First-principles data

zinc-blende InSb in F-43m / DFT (PBEsol) / incompressibility: 43 GPa [observed: bulk modulus 46.5 GPa (zincblende, ultrasonic)]
zinc-blende ZnSe, ε_[001] = -1.6%, uniaxial / DFT (PBEsol) / incompressibility: 67 GPa [observed: unstrained ZnSe (cubic, F-43m): bulk modulus 59.5 GPa (single crystal, 298 K, from single-crystal elastic constants at constant E)]
LiAlTe2 in I-42d / PET-OMAD-S (machine-learned potential) / incompressibility: 29 GPa
ZrSiO in P4/nmm / PET-OMAD-S (machine-learned potential) / incompressibility: 176 GPa